Simulation summary

Task: estimate the r2SCAN+rVV10 result for C28H8F10S4 in P-1.
Answer: electron density of states mass 2.1 m_e, effective density of conduction states at 300 K 7.7e+19 per cm³, distance to the next conduction band 0.50 eV, hole mass 0.90 m_e, hole density of states mass 2.1 m_e and effective density of valence states at 300 K 7.8e+19 per cm³

Q: What does r2SCAN give for RbH2PO3S in Cm?
A: The electron density of states mass is 0.45 m_e, the effective density of conduction states at 300 K is 7.5e+18 per cm³, the distance to the next conduction band is 1.41 eV, the hole mass is 8.5 m_e, the hole density of states mass is 13 m_e and the effective density of valence states at 300 K is 1.2e+21 per cm³.

Task: estimate the r2SCAN+rVV10 result for monoclinic GaIn₂I₈ in C2/m.
Answer: electron density of states mass 2.6 m_e, effective density of conduction states at 300 K 1.1e+20 per cm³, distance to the next conduction band of its spin 0.78 eV, hole mass 5.6 m_e, hole density of states mass 5.8 m_e and effective density of valence states at 300 K 3.5e+20 per cm³

Task: estimate the r2SCAN+rVV10 result for Rb2HgCdCl6 in I4/m.
Answer: electron density of states mass 0.35 m_e, effective density of conduction states at 300 K 5.2e+18 per cm³, distance to the next conduction band 4.11 eV, hole mass 0.92 m_e, hole density of states mass 2.9 m_e and effective density of valence states at 300 K 1.2e+20 per cm³

Q: What does r2SCAN+rVV10 give for triclinic C₁₇H₁₀N₂O₄ in P-1?
A: The electron density of states mass is 10 m_e, the effective density of conduction states at 300 K is 8.3e+20 per cm³, the distance to the next conduction band is 0.16 eV, the hole mass is 7.0 m_e, the hole density of states mass is 6.3 m_e and the effective density of valence states at 300 K is 4e+20 per cm³.

Task: estimate the r2SCAN result for monoclinic Ti₂LiNa₃O₆ in C2/m.
Answer: electron density of states mass 3.5 m_e, effective density of conduction states at 300 K 1.6e+20 per cm³, distance to the next conduction band 0.06 eV, hole mass 2.2 m_e, hole density of states mass 4.6 m_e and effective density of valence states at 300 K 2.4e+20 per cm³

Q: What does r2SCAN+rVV10 give for trigonal HfUBaS₆ in P-31c?
A: The electron density of states mass is 22 m_e, the effective density of conduction states at 300 K is 2.6e+21 per cm³, the distance to the next conduction band is 0.00 eV, the hole mass is 1.6 m_e, the hole density of states mass is 2.0 m_e and the effective density of valence states at 300 K is 7.2e+19 per cm³.

Task: estimate the r2SCAN result for orthorhombic Cu₃Er₂CsS₅ in Cmcm.
Answer: electron density of states mass 1.1 m_e, effective density of conduction states at 300 K 2.8e+19 per cm³, distance to the next conduction band 0.00 eV, hole mass 1.6 m_e, hole density of states mass 2.5 m_e and effective density of valence states at 300 K 9.7e+19 per cm³

Q: What does r2SCAN+rVV10 give for triclinic ReK₂BrCl₆ in P1?
A: The electron density of states mass is 3.5 m_e, the effective density of conduction states at 300 K is 1.7e+20 per cm³, the distance to the next conduction band of its spin is 0.98 eV, the hole mass is 47 m_e, the hole density of states mass is 16 m_e and the effective density of valence states at 300 K is 1.6e+21 per cm³.

Task: estimate the r2SCAN+rVV10 result for monoclinic Pb₂BaO₂S in P2₁/m.
Answer: electron density of states mass 1.8 m_e, effective density of conduction states at 300 K 5.8e+19 per cm³, distance to the next conduction band 0.16 eV, hole mass 1.1 m_e, hole density of states mass 1.9 m_e and effective density of valence states at 300 K 6.7e+19 per cm³

Q: What does r2SCAN give for Zn3Al2SeS5 in R3?
A: The electron density of states mass is 0.24 m_e, the effective density of conduction states at 300 K is 2.9e+18 per cm³, the distance to the next conduction band is 0.82 eV, the hole mass is 1.4 m_e, the hole density of states mass is 4.1 m_e and the effective density of valence states at 300 K is 2.1e+20 per cm³.

Q: What does r2SCAN give for Ca(OH)F in Pmn21?
A: The electron density of states mass is 0.54 m_e, the effective density of conduction states at 300 K is 9.9e+18 per cm³, the distance to the next conduction band is 1.67 eV, the hole mass is 5.5 m_e, the hole density of states mass is 7.6 m_e and the effective density of valence states at 300 K is 5.2e+20 per cm³.

Q: What does r2SCAN give for orthorhombic AuYOS in P222₁?
A: The electron density of states mass is 1.7 m_e, the effective density of conduction states at 300 K is 5.7e+19 per cm³, the distance to the next conduction band is 0.08 eV, the hole mass is 1.3 m_e, the hole density of states mass is 2.2 m_e and the effective density of valence states at 300 K is 8.2e+19 per cm³.

Task: estimate the r2SCAN result for monoclinic TlNa₅F₆ in C2/m.
Answer: electron density of states mass 0.79 m_e, effective density of conduction states at 300 K 1.8e+19 per cm³, distance to the next conduction band 1.56 eV, hole mass 7.7 m_e, hole density of states mass 8.4 m_e and effective density of valence states at 300 K 6.1e+20 per cm³

Task: estimate the r2SCAN result for Na4CuPd3O8 in C2/m.
Answer: electron density of states mass 4.0 m_e, effective density of conduction states at 300 K 2e+20 per cm³, distance to the next conduction band of its spin 0.00 eV, hole mass 3.1 m_e, hole density of states mass 4.1 m_e and effective density of valence states at 300 K 2e+20 per cm³

Q: What does r2SCAN+U give for cubic CrTl₂LiF₆ in Fm-3m?
A: The electron density of states mass is 1.8 m_e, the effective density of conduction states at 300 K is 6.2e+19 per cm³, the distance to the next conduction band of its spin is 0.38 eV, the distance to the conduction bottom of the other spin is 0.82 eV, the hole mass is 2.4 m_e and the hole density of states mass is 3.4 m_e.

Task: estimate the r2SCAN result for orthorhombic MnZn₄Se₄S in Imm2.
Answer: electron density of states mass 0.19 m_e, effective density of conduction states at 300 K 2.1e+18 per cm³, distance to the next conduction band of its spin 0.53 eV, hole mass 0.96 m_e, hole density of states mass 1.7 m_e and effective density of valence states at 300 K 5.6e+19 per cm³

Q: What does r2SCAN+rVV10 give for La4N2Se3 in C2/m?
A: The electron density of states mass is 0.94 m_e, the effective density of conduction states at 300 K is 2.3e+19 per cm³, the distance to the next conduction band is 1.22 eV, the hole mass is 1.6 m_e, the hole density of states mass is 3.9 m_e and the effective density of valence states at 300 K is 1.9e+20 per cm³.

Q: What does r2SCAN+rVV10 give for monoclinic NpCu₂Br₆ in P2₁/c?
A: The electron density of states mass is 17 m_e, the effective density of conduction states at 300 K is 1.8e+21 per cm³, the distance to the next conduction band of its spin is 0.00 eV, the hole mass is 12 m_e, the hole density of states mass is 12 m_e and the effective density of valence states at 300 K is 1.1e+21 per cm³.

Task: estimate the r2SCAN+U result for trigonal CeCaRbCl₆ in P-31c.
Answer: electron density of states mass 36 m_e, effective density of conduction states at 300 K 5.4e+21 per cm³, distance to the next conduction band of its spin 0.00 eV, distance to the conduction bottom of the other spin 0.83 eV, hole density of states mass 25 m_e and effective density of valence states at 300 K 3.1e+21 per cm³

Q: What does r2SCAN give for hexagonal Ta₆Th₂O₁₉ in P6₃/mcm?
A: The electron density of states mass is 3.5 m_e, the effective density of conduction states at 300 K is 1.7e+20 per cm³, the distance to the next conduction band is 0.00 eV, the hole mass is 4.5 m_e, the hole density of states mass is 10 m_e and the effective density of valence states at 300 K is 8.4e+20 per cm³.

Task: estimate the r2SCAN result for monoclinic LuKP₂O₇ in P2₁/c.
Answer: electron density of states mass 0.54 m_e, effective density of conduction states at 300 K 9.9e+18 per cm³, distance to the next conduction band 1.13 eV, hole mass 11 m_e, hole density of states mass 7.8 m_e and effective density of valence states at 300 K 5.5e+20 per cm³

Q: What does r2SCAN+rVV10 give for tetragonal TiTl₂BrCl₅ in I4mm?
A: The electron density of states mass is 4.0 m_e, the effective density of conduction states at 300 K is 2e+20 per cm³, the distance to the next conduction band is 0.00 eV, the hole mass is 1.4 m_e, the hole density of states mass is 2.3 m_e and the effective density of valence states at 300 K is 8.6e+19 per cm³.

Task: estimate the r2SCAN result for orthorhombic GaBi₃O₆ in Cmc2₁.
Answer: electron density of states mass 2.8 m_e, effective density of conduction states at 300 K 1.2e+20 per cm³, distance to the next conduction band 0.00 eV, hole mass 2.9 m_e, hole density of states mass 3.9 m_e and effective density of valence states at 300 K 2e+20 per cm³